DFT results

surface reaction AlH2(CH3)_ads → AlH2_ads + CH3_ads at the Al/Ru-terminated (110) surface of RuAl | rev-vdW-DF2 (remark: this method missed its lab check; the barrier may be far too high, as the path may not begin at the reactant's lowest pose; no saddle, as the path falls straight to the products) | apparent activation energy along the proposed path, relative to the reactant in the gas phase -2.72 eV
wurtzite AlN (space group P63mc), vacancy-germanium pair (v_Al–Ge_Al), charge -1, spin 1/2, about Cs symmetry, nucleus: Ge with 4 N at 1.79 to 1.91 Å, part of the defect, 4.9 Å from the atom with the most spin | DD-PBE0 on HSE06 geometries (remark: the isotropic part lacks core polarization) | a_iso(⁷³Ge) -0.04 MHz | ⁷³Ge axial hyperfine parameter b (defined by A∥ = a + 2b) -0.06 MHz
α-SiO2(10-10) quartz with 7.6 vicinal Si–OH per nm², reaction O-H* + InMe3 → O-InMe2* + CH4 (first ligand exchange), surface cell area 1.31 nm² | transition-state theory on rev-vdW-DF2//r²SCAN+rVV10 (remark: r2SCAN+rVV10 missed its lab check on barriers) | log10 of the rate constant in s⁻¹ from the adsorbed state at 300 °C 10.5 | log10 of the rate constant in s⁻¹ from the adsorbed state at 400 °C 10.7
single palladium atom on the (100) face of iridium | transition-state theory on r²SCAN+rVV10 (remark: this method missed its lab check on barriers) | hopping rate per path in the easiest direction at 25 °C 0.0045 s⁻¹ | hopping rate per path in the easiest direction at 100 °C 4.3 s⁻¹ | hopping rate per path in the easiest direction at 250 °C 10000 s⁻¹ | hopping rate per path in the easiest direction at 400 °C 790000 s⁻¹